DFT results

hydroxylated α-cristobalite SiO2(101) (single silanols, 4.9 OH/nm²), S atom (in CoHS; bonded to H and Co; accepting an H bond from O) of the adsorbed product of the step O-Co(C5H5)* + H2S → O-Co(SH)* + CpH (earlier: CoCp2 binds at O-H and loses Cp as CpH), coverage = 0.61/nm2 by r2SCAN+rVV10 (remark: the product may have lower forms) -> interatomic distance between bonded S and H atoms 1.35 Å, interatomic distance between bonded S and Co atoms 2.19 Å, H···A contact length of the accepted hydrogen bond (D = O) 2.17 Å, height relative to the topmost heavy atom of the surface before adsorption 1.8 Å
HfZrO4 (hafnium zirconate) [No. 7], vacancy-W pair (V(Hf)–W(Hf)), polar orthorhombic phase, alternating Hf/Zr (001) layers, charge state -3, S = 1/2, approximately C1 symmetry by PBEsol on HSE06 geometries -> sum of Hf atomic spin populations 0.01 electrons, sum of O atomic spin populations 0.26 electrons, sum of W atomic spin populations 0.66 electrons, sum of Zr atomic spin populations 0.08 electrons
reaction Ru(C2H5)Cp(CO)2* + H* → RuCp(CO)2* + C2H6* on Ru(10-15) precovered with 11.8 H per nm², in-plane cell area 1.69 nm² by harmonic transition-state theory on RPBE//rev-vdW-DF2 (remark: may be too fast, as any rise to the separated fragments isn't counted) -> log10 of the forward rate constant in s⁻¹ at 200 °C, per site at unit coverages 9.9, log10 of the forward rate constant in s⁻¹ at 300 °C, per site at unit coverages 10.5, log10 of the forward rate constant in s⁻¹ at 400 °C, per site at unit coverages 10.9
HfH(cyclo[CCHCHCHCH])Cp adsorbed on Hf/N-terminated HfN(100) by r2SCAN+rVV10//rev-vdW-DF2 (remark: the same calculation in rev-vdW-DF2 missed its lab check) -> E_form (ref. Hf(s), CH4(g), H2(g)) 8.43 eV
Nb (columbium) [No. 229], H interstitial defect, 108-atom host supercell by DFT (r2SCAN) -> max. elastic dipole eigenvalue P_max 3.5 eV
cation–anion codoped Pca2₁ Hf0.5Zr0.5O2 (Sc on 6.25% of cation sites, Cl on 3.12% of anion sites), zero external stress, one special quasi-random Hf15Zr15Sc2O62Cl2 cell, domain-wall-free switching with interchange of the spacer and polar layers by HSE06 on r2SCAN+rVV10 geometries (remark: not checked against measurements; may be too low, as this method's own top may lie elsewhere) -> activation barrier for ferroelectric switching 42.0 meV per formula unit
SiH4 adsorbed on Si-terminated MnP-structured RhSi(011) (b < a < c) precovered with 8.8 Cl nm⁻², in-plane cell area 1.58 nm² by r2SCAN+rVV10//rev-vdW-DF2 (remark: the same calculation in rev-vdW-DF2 missed its lab check on clean surfaces) -> E_ad (negative = bound) -0.21 eV
reaction AlH(Me-amd)* → Al(Me-amd)* + H* on Al/Cu-terminated η2-CuAl(001) (axes b < c < a), Me-amd: N,N'-dimethylacetamidinate by r2SCAN+rVV10//rev-vdW-DF2 (remark: this method puts whole depositions too far uphill) -> energy of reaction with all species adsorbed separately 0.88 eV
Sn replacing Ga near the interface of an amorphous Al2O3 layer on amorphous InGa3Zn2O8, 6.3 Å into the amorphous InGa3Zn2O8 from interface 1, at a site bonded to 4 O, Fermi level at the VBM of amorphous InGa3Zn2O8, against grey Sn and α-Ga by hybrid DFT (HSE06) (remark: one site in one model; a hybrid's energy for a metal is a doubtful reference; not checked against measurements) -> E_f (q = +1) -1.10 eV
amorphous 1:2:1 indium-gallium-zinc oxide, O atom (bonded to 1 In and 3 Ga; 2.64 Å from the defect) at interstitial H (charge +1; as a hydroxyl; nearest metals Ga at 2.3 Å, In at 2.6 Å, Ga at 2.8 Å, Ga at 2.8 Å and Ga at 2.9 Å) by LAK on r2SCAN geometries (remark: such values missed their lab check; a learned potential made the glass) -> ¹⁷O quadrupolar coupling constant C_Q 1.94 MHz
In-Ga-O in the amorphous phase (In:Ga at. ratio 1:5), O atom (neighbours Ga at 1.84 Å (which has 4 O), Ga at 1.98 Å (3 O), In at 2.22 Å (6 O); 3.14 Å from the defect) at an O vacancy (charge 0; the missing O was bonded to 1 In and 2 Ga; nearest metals In at 1.8 Å, Ga at 1.8 Å, Ga at 3.0 Å, Ga at 3.1 Å and Ga at 3.5 Å) by HSE06 on r2SCAN geometries (remark: such values missed their lab check; a learned potential made the glass) -> ¹⁷O quadrupolar coupling constant C_Q -5.09 MHz, EFG asymmetry parameter η 0.87
SiH2I2 on unpassivated GaAs(110), non-dissociative adsorption, θ = 0.74 nm⁻² by rev-vdW-DF2//r2SCAN+rVV10 (remark: the same calculation in r2SCAN+rVV10 missed its lab check; at best metastable, as a reacted form is lower in r2SCAN+rVV10) -> energy of adsorption, negative when adsorption is favorable -0.72 eV
isolated slab with 6 metal-atom layers built from bulk ferroelectric Pca21 ZrO2 in the (001) orientation, polar axis c, 1×2 cell, with 2 × (OH⁻ added on the positive face and H⁺ added on the negative face), doped with 1 N for O and 1 F for O per 53 Å² cell, dopants in the outermost cation layer at the polarization's negative face by PBEsol on r2SCAN+rVV10 geometries (remark: not checked against measurements) -> solution energy of N taking up HF and NH3 and giving off H2O 0.077 eV per N
a Si dangling bond (backed by two O and one Si) near the interface of SiO2 on Si(110), 1.4 Å into the amorphous SiO2 from interface 1, total charge 0, reaction: Si-F + H2O → Si-OH + HF by DFT (r2SCAN) (remark: one path at one site in one model; the products have a lower arrangement; not checked against measurements) -> final-state energy E_FS measured from the neutral passivated site and gas-phase H2O at infinite separation 0.67 eV
ZnF2 (110) surface, ligand transfer F* + SnCl4 → Cl* + SnFCl3, which hands Cl to a top Zn atom (originally bonded to 5 F), surface area of 1.65 nm² per cell by rev-vdW-DF2//r2SCAN+rVV10 (remark: not checked against measurements) -> adsorption energy E_ads prior to reaction, with negative values for exothermic adsorption -0.97 eV, reaction energy with products still adsorbed, relative to the separated reactants -1.24 eV, ΔE_r between separated reactants and separated products, surface in its lowest-lying structure found 0.04 eV
AlTi2N [No. 194], cleavage on the (0001) plane, hexagonal MAX phase, split between the Ti and Al planes, 2.24 Å apart by r2SCAN+rVV10 on r2SCAN geometries (remark: not checked against measurements; r2SCAN probably overstates the clean faces' magnetism) -> relaxed W_sep (1×1 cell, total for the two surfaces) 5.07 J m-2, rigid W_sep (both faces together, unrelaxed) 5.08 J m-2, critical stress σ_c for rigid cleavage, estimated at the r²SCAN peak-stress opening 29.7 GPa
a-ZrO2 on a-Al2O3, O atom (bonded to 4 Zr at 2.19 to 2.36 Å; 4.5 Å from the defect's centre; 5.4 Å into the amorphous ZrO2 from the other interface) at an O vacancy (charge +2; 5.6 Å into the amorphous ZrO2 from the interface) in a stack by PBEsol ΔSCF on HSE06 geometries (remark: atoms' shifts narrowly missed their lab check; one small model of the interface; includes a wider rearrangement of the stack) -> O 1s core-electron binding energy shift (ΔCEBE), zeroed at the interior average of the amorphous ZrO2 film without the defect 0.19 eV, O 1s initial-state shift with respect to the average binding energy in the interior of the amorphous ZrO2 without the defect 0.33 eV, O 1s binding energy shift arising from final-state effects, relative to the average line inside the amorphous ZrO2 in the absence of the defect -0.14 eV
amorphous 1:4:1 indium-gallium-zinc oxide, O atom (of a hydroxyl; neighbours Ga at 1.97 Å (which has 4 O), Ga at 2.04 Å (4 O), Zn at 2.09 Å (4 O); H at 1.002 Å; 1.0 Å from the defect) at interstitial H (charge -1; as a hydroxyl; nearest metals Ga at 2.3 Å, Zn at 2.6 Å, Ga at 2.6 Å, In at 2.8 Å and Zn at 2.9 Å) by r2SCAN ΔSCF (remark: a learned potential made the glass; metals trap two of the electrons, and in HSE06 such forms are almost never as stable as charge +1; includes a lasting rearrangement of the glass; without the cell's charged background, about 0.2 eV higher per unit of positive charge) -> ΔBE(O 1s) relative to the O mean in the defect-free film 1.87 eV
GaN (gallium mononitride), Mn-Mg pair (Mn(Ga)–Mg(Ga)), charge +1, spin 1, about Cs symmetry, nucleus: Mg with 4 N at 2.02 to 2.14 Å, part of the defect, 3.19 Å from the atom with the most spin by r2SCAN on HSE06 geometries -> ²⁵Mg nuclear quadrupole coupling constant 9.80 MHz, local spin population from Voronoi analysis 0.005 electrons
a shorted capacitor of wurtzite Al0.86B0.14N (0001) between Ir(111) electrodes, 8 cation planes thick, ordered alloy with zigzag chains of the rarer cation, fcc Ir strained to fit the film, abrupt single-domain model, planes counted from the interface that the polarization points away from by r2SCAN+rVV10 (remark: not checked against measurements) -> out-of-plane polar off-centering of cations relative to anions in cation plane 1 0.49 Å, out-of-plane polar off-centering of cations relative to anions in cation plane 2 0.55 Å, out-of-plane polar off-centering of cations relative to anions in cation plane 3 0.55 Å, out-of-plane polar off-centering of cations relative to anions in cation plane 4 0.55 Å, out-of-plane polar off-centering of cations relative to anions in cation plane 5 0.55 Å, out-of-plane polar off-centering of cations relative to anions in cation plane 6 0.55 Å
Ge(100)-(2×1), with one F on each dimer atom, etch step Br2(g) → Br (on a further Ge and a further Ge) + Br (on the site's own Ge), with the surface's Ge-Ge parted, and Ge-F formed (the first reaction of Br2 near the Ge-Ge back bond of (*Ge)2GeF2; once the site has reacted with 1 F2), 1.28 nm² cell by HSE06-D3(BJ)//r2SCAN+rVV10 (remark: r2SCAN+rVV10 missed its lab check on barriers; another bond may react more easily) -> forward barrier from the adsorbed state 0.64 eV, transition-state energy relative to the separated reactants 0.35 eV, ΔE‡_rev 1.70 eV, overall energy barrier (largest rise from any state to a later one) 0.64 eV
threefold-coordinated Ga with a dangling bond, bonded to two Sb and one O, near the interface of Al2O3 on the Ga-terminated GaSb(001) surface, 0.2 Å into the GaSb from interface 1, the upper cation-terminated (001) face of GaSb against Al2O3, total charge 0, reaction: Ga• + H2O → Ga-OH + H by hybrid DFT (HSE06) (remark: one path at one site in one model; the released atom ends up bonded, not free; more than one step, with one saddle converged; the reactants have a lower arrangement; not checked against measurements) -> E_a (forward) 0.49 eV
AlN (aluminium nitride), N-Y pair (N(i)–Y(Al)), charge state 0, Cs symmetry by RPBE at r2SCAN's lattice -> length of the defect's N-N bond 1.362 Å
antipolar Pbca phase of ZrO2 with 1.56% of anion sites occupied by C and 1.56% of O sites left vacant for charge compensation, Zr32CO62 supercell, zero stress by DFT (r2SCAN) (remark: not checked against measurements) -> energy relative to the polar o-phase (Pca2_1) -6.5 meV per formula unit
reactant complex of the gas-phase abstraction Ir(MeCp)(chd) + Cl → Ir(cyclo[CH2CHCHCHCHCH])(MeCp) + HCl, doublet; chd: 1,3-cyclohexadiene by PW6B95-D3(BJ)//ωB97X-D3(BJ) (remark: not checked against measurements) -> relative enthalpy ΔH at 298 K (isolated reactants taken as zero) -154.3 kJ mol⁻¹
bare (110)-oriented tantalum surface, N atom (in C6H18HfN3; bonded to 2 C and Hf, and to Ta of the surface; one of 2 alike) of the adsorbed product of the step Hf(NMe2)4 → Hf(NMe2)3* + NMe2*, coverage = 0.81/nm2 by r2SCAN on r2SCAN+rVV10 geometries (remark: the product may have lower forms) -> Q_Bader of N (ground state) -1.32 e, atoms-in-molecules (AIM) charge on N with the core vacancy present and its charge counted -1.23 e, core-hole-induced increase in the adsorbate's Bader electron count (overestimates CT) 0.68
gaseous Hf(NMe2)3(O2CH)⁺, doublet, cation of: tris(dimethylamido)(formato)hafnium by ωB97X-D3(BJ) -> shortest center-to-ligand Hf-N distance 1.986 Å, center-to-ligand d_max(Hf–N) 2.256 Å, shortest center-to-ligand Hf-O distance 2.206 Å, center-to-ligand d_max(Hf–O) 2.211 Å, minimum N-Hf-N angle 95 degrees, ∠(N–Hf–N)_max 116 degrees
(0001) surface of β-Si3N4 with NH2 and NH coverages of 6.0 and 6.0 nm⁻², N atom (in a molecule with no bond to the surface; bonded to 2 C and Zr; accepting an H bond from N; one of 4 alike) of intact adsorbed Zr(NEtMe)4, coverage = 0.67/nm2 by HSE06 ΔSCF on r2SCAN+rVV10 geometries (remark: not checked against measurements) -> N 1s BE shift (ref. N bonded to 2 C and Zr in TEMAZ gas) -0.63 eV
the reaction PtCl2(CO)2* → PtCl2(CO)* + CO* on Si-terminated PtSi(011) (axes b < a < c) precovered with 5.7 I per nm², 1.58 nm² cell by harmonic transition-state theory on rev-vdW-DF2 (remark: this method missed its lab check on clean surfaces' barriers; the surface itself rearranges; it may split as it lands; the layer rearranges into a higher form than its reference, and a lower one may exist; getting through the layer probably has a higher barrier; only an estimate, as no saddle converged; may be too fast, as any rise to the separated fragments isn't counted) -> log₁₀ of the forward rate constant k_f (s⁻¹) at 200 °C -1.2, log₁₀ of the forward rate constant k_f (s⁻¹) at 300 °C 1.3, log₁₀ of the forward rate constant k_f (s⁻¹) at 400 °C 3.1
Ta5 cluster on Rh(111), lowest-energy isomer identified, without surface reaction by RPBE (remark: the same calculation in r2SCAN+rVV10 missed its lab check) -> cluster binding energy per atom vs. separated adatoms on the surface (positive = bound) -0.24 eV, reaction energy for cluster(N) → cluster(N−1) + isolated adatom, all adsorbed -0.16 eV, formation energy per atom relative to the bulk metal 0.45 eV, mean adsorption energy per atom relative to free atoms (positive = exothermic) 7.03 eV, energy to split into supported clusters of 3 and 2 atoms 0.06 eV
transition state for the gas-phase protolysis reaction RuF5 + HCl → RuClF4 + HF, quartet PES by ωB97X-D3(BJ) -> d(H–F) of the forming bond 1.32 Å, H–F Mayer bond order (forming bond) 0.28
C migration along the fcc Cu Σ11 (113)[1-10] symmetric tilt GB by RPBE (remark: the same calculation in r2SCAN missed its lab check) -> interstitial C E_m ∥ [1-10] 1.11 eV, interstitial C E_m ∥ [33-2] 1.21 eV